harmonic transition-state theory on rev-vdW-DF2 run on splitting of Ir(CH2CHCH2)(CO)3* into co-products Ir(CH2CHCH2)(CO)2* and CO* on the (111) face of iridium (remark: this method missed its lab check on barriers; it probably has a faster way to split) finished: log10 of the backward rate constant in site⁻¹ s⁻¹ at 300 °C and unit coverages = 5.0, log10 γ at 300 °C, γ = reaction probability per gas-surface collision = 0.0
harmonic transition-state theory on r2SCAN+rVV10//rev-vdW-DF2 run on surface reaction NH3* + F* ⟶ NH2* + HF* on the Ni/Si-terminated NiSi(111) slab (remark: the same calculation in rev-vdW-DF2 missed its lab check on barriers; a lower minimum than the products' lies just after the saddle) finished: log10 of the backward rate constant in site⁻¹ s⁻¹ at 300 °C and unit coverages = 11.6
harmonic transition-state theory on optB88-vdW//rev-vdW-DF2 run on surface reaction RhF6* + H* ⟶ RhF5* + HF* on the Al/Rh-terminated RhAl(110) slab (remark: the same calculation in rev-vdW-DF2 missed its lab check on barriers; the surface itself rearranges; only an estimate, as no saddle converged) finished: log10 of the backward rate constant in site⁻¹ s⁻¹ at 300 °C and unit coverages = -9.5
harmonic transition-state theory on rev-vdW-DF2 run on scission of chain-like *C6 into *CCCC and *C2 on the Al/Co-terminated (110) facet of CoAl, chain-C6: a chain of bare carbon atoms (remark: this method missed its lab check on barriers; the program warned about an electronic state; the barrier may be too low, as DFT didn't follow the whole path) finished: log10 of the backward rate constant in site⁻¹ s⁻¹ at 300 °C and unit coverages = 1.3